Within DFT (r2SCAN), Mg3Au3Al2 in P63/mcm is found to have a N(EF) of 0.30 per eV per atom.

Within DFT (r2SCAN), LaMg2Sn2 in P4/mmm is found to have a N(EF) of 0.38 per eV per atom.